First-principles data

At the ωB97X-D3(BJ) level, gaseous Nb(CH3O)4(HCHO) shows a dipole moment of 0.62 D.
According to ωB97M-V/C-PCM//B3LYP-D4, the aqueous cleavage of the Ga-O bond of Ga(OH)2(H2O)-OIn(OH)2(H2O) (a cluster model of an oxide of In, Ga, Zn or Sn, such as IGZO or ITO) by oxalic acid (pathway with the entering group first bound to the metal, at 1 M etchant with 3 more explicit waters) (remark: this method missed its lab check; the change with temperature is unreliable; the metal has fewer neighbors than in many solids, so may react far more easily than its film; the metal may hold too few waters; ωB97M-V's barriers on metals are below measured ones; forms with a further bridge, which can be much lower, were left out) has a log10 of the Eyring rate per bond in s⁻¹ (80 °C, 1 mol/L of etchant) of 3.9.
According to transition-state theory on rev-vdW-DF2//r2SCAN+rVV10, the reaction Zr(NMe2)4 → C8H23N4Zr* + H* (by C-H scission; Zr(NMe2)4 = tetrakis(dimethylamido)zirconium) at a full inhibitor layer of acetic acid (bound by AcOH → C2H3O2* + ½ H2; 7.4 per nm²) on clean W(110) surface (cell footprint 1.48 nm², gas pressure set to 10 Pa) (remark: not checked against measurements; assumes that the H is carried off; the inhibitors move aside, over an unknown barrier; with estimated vibrations) has a log10 of the net rate per site in s⁻¹, ignoring competing reactions (150 °C) of -34.2, a log10 of the net rate per site in s⁻¹, ignoring competing reactions (250 °C) of -29.0 and a log10 of the net rate per site in s⁻¹, ignoring competing reactions (350 °C) of -25.5.
At the ωB97X-D3(BJ) level, the gas-phase protolysis ZrCl4 + HI → ZrCl3I + HCl shows a Zr-Cl distance (reacting bond in the first reactant) of 2.31 Å, a Zr-Cl Mayer bond order (reacting bond in the first reactant) of 1.12, a Hirshfeld charge on the Zr in the first reactant of 0.63 e, a H-I distance (reacting bond in the second reactant) of 1.61 Å and a H-I Mayer bond order (reacting bond in the second reactant) of 0.99.